First-principles data

transition state of the gas-phase protolysis MoO2Br2 + CH3C(O)OH → MoO2(CH3C(O)O)Br + HBr, singlet path by ωB97X-D3(BJ) -> H-Br distance (forming bond) 1.47 Å, Mayer's bond order for the nascent hydrogen-bromine bond 0.83
transition state for the gas-phase silylation reaction MoBr₄ + SiHCl₃ → Mo(SiCl₃)Br₃ + HBr, triplet path by ωB97X-V -> H-Br distance (forming bond) 1.75 Å, Mayer's bond order for the nascent hydrogen-bromine bond 0.37
intermediate local minimum on the potential energy surface of the gas-phase protolysis SiBr(NH₂)₃ + NH₃ → Si(NH₂)₄ + HBr, singlet, whose only reacting bonds are the old H-N and the new Si-N by ωB97X-D3(BJ) -> H–Br distance (bond formed in the reaction) 2.02 Å, H-Br MBO (bond formed on reaction) 0.37